DFT results

[PBEsol] diffusion of the Mo self-interstitial along the coincidence interface of tetragonal MoSi2(110) with Ta-terminated WC-type TaN(0001), near-coincidence 4:9 cell, rotated through 0.1°, TaN layer under 2.8% and 2.5% in-plane strain (remark: the same calculation in r2SCAN missed its lab check; an idealized interface; may depend on the cell's width; the defect's lowest form includes an antisite, and might come apart; a path might leave an antisite behind): diffusion barrier along [1̄11] = 2.50 eV, migration barrier in the plane, perpendicular to [1̄11] = 2.67 eV, minimum migration barrier over directions, relative to the bulk value = 1.27 eV, migration barrier in the easiest direction minus the bulk's, plus the segregation energy = -2.27 eV
[r2SCAN] Al-substituted GaAs (F-43m, 1.56% Al occupancy on the Ga site, 3.4×10²⁰ cm⁻³), periodic dopants in the neutral charge state, lattice vectors of the r2SCAN-relaxed undoped host, spin-orbit effects omitted (remark: not checked against measurements): zone-folding-corrected conduction-band group velocity relative to the undoped band's, at the Fermi level that one electron per dopant would give = 1, conduction-band unfolding weight at the nominal Fermi energy for one electron per impurity = 99 %, contribution of aluminum orbitals to the conduction band at the hypothetical Fermi surface for one electron per dopant = 0.3 %, percentage contribution of the replaced atom to the undoped conduction band, at the level it would fill to if each dopant gave one electron = 0.9 %
[HSE06 on r2SCAN geometries] additional silver atom in the amorphous LaAlO₃ matrix, mean over the most stable site of each cell (remark: not checked against measurements; a learned potential made the glass): (+/-) thermodynamic transition level above the valence band edge = 3.81 eV
[r2SCAN] additional gold atom in the amorphous HfO₂ matrix, for q = -1, averaged over cells with only the lowest-energy site of each counted (remark: a learned potential made the glass): Bader partial charge of gold = -0.58 e, total spin moment of the cell = 0.0 μ_B
[harmonic transition-state theory on r2SCAN+rVV10//rev-vdW-DF2] W(C₆H₆)(a) → W(a) + C₆H₆(a) on the (110) face of tungsten (remark: the same calculation in rev-vdW-DF2 missed its lab check on barriers): lg(k_rev/s⁻¹) at 300 °C, site-normalised, unit coverages = 7.2
[optB88-vdW//rev-vdW-DF2] (CH₃)₂NNH₂(ads) → CH₃N(CH₂)NH₂(ads) + H(ads) on Me-amd-precovered (2.5 nm⁻²) Ir(111), 1.61 nm² cell, Me-amd: N,N'-dimethylacetamidinate (remark: the same calculation in rev-vdW-DF2 missed its lab check on clean surfaces' barriers; any barrier to entering the layer is left out): energy of the activated complex relative to the reactant in the gas phase = -0.27 eV
[PBEsol] 3C-silicon carbide, defect pair of sulfur on the silicon site and a silicon vacancy defect, in the lowest-lying minimum on its diffusion path (remark: not checked against measurements): trace of the relaxation volume tensor for q = +1, E_F at the VBM = -9.6 Å^3, trace of the relaxation volume tensor for q = +1, E_F at the CBM = -10.3 Å^3
[collision-limit rate theory on PBE0-D3(BJ)//ωB97X-D3(BJ)] gas-phase conversion of RhCl(CO)₂ to RhBr(CO)₂ via protonolysis by HBr with release of HCl (remark: the same calculation in ωB97M-V missed its lab check on rates; no saddle was found, and the real rate may be far lower): log10 of an upper limit on the rate constant (cm³ molecule⁻¹ s⁻¹) at 100 °C in the high-pressure limit = -9.5, log10 of an upper limit on the rate constant (cm³ molecule⁻¹ s⁻¹) at 200 °C in the high-pressure limit = -9.5, log10 of an upper limit on the rate constant (cm³ molecule⁻¹ s⁻¹) at 300 °C in the high-pressure limit = -9.4, log10 of an upper limit on the rate constant (cm³ molecule⁻¹ s⁻¹) at 400 °C in the high-pressure limit = -9.4
[PBEsol + Kubo-Greenwood] amorphous CoSi, melt-quenched, begun with parallel moments, atoms at rest, two spin channels in parallel (remark: this method missed its lab check on glasses; spin mixing could raise it; the true value may be far higher, owing to localization; a learned potential made the glass): residual (temperature-independent) part of the resistivity = 282 μΩ·cm
[HSE06 on r2SCAN+rVV10 geometries] monoclinic (P21/c) ZrO2 with Pr on 6.25% of the cation sites and compensating vacancies on 1.56% of the O sites, stress-free, one quasi-random Zr30Pr2O63 cell (remark: not checked against measurements): energy above the polar orthorhombic phase (Pca2_1) = -37.2 meV per formula unit
[HSE06 on r2SCAN geometries] bulk AlP (F-43m) in which C substitutes for 6.25% of the Al (N_C = 1.5×10²¹ cm⁻³), periodic dopants in the neutral charge state, lattice vectors of the r2SCAN-relaxed undoped host, spin-orbit effects omitted (remark: not checked against measurements): zone-folding-corrected conduction-band group velocity relative to the undoped band's, at the Fermi level that one electron per dopant would give = 0.83, conduction-band unfolding weight at the nominal Fermi energy for one electron per impurity = 63 %, contribution of carbon orbitals to the conduction band at the hypothetical Fermi surface for one electron per dopant = 12 %, percentage contribution of the replaced atom to the undoped conduction band, at the level it would fill to if each dopant gave one electron = 3.6 %
[r2SCAN] amorphous Ga-Zn-O with Ga:Zn = 1:1, Ga atom (with a share of the trapped electrons; neighbours O at 1.89, 1.89 and 1.95 Å; nearest metal Ga at 2.64 Å; 1.67 Å from the defect) at an O vacancy (charge 0; the missing O was bonded to 3 Ga; nearest metals Ga at 1.6 Å, Ga at 1.7 Å, Ga at 2.4 Å, Zn at 3.0 Å and Zn at 3.4 Å) (remark: a learned potential made the glass): increase in s-electron count within the atomic sphere relative to the same atom without the defect = 0.08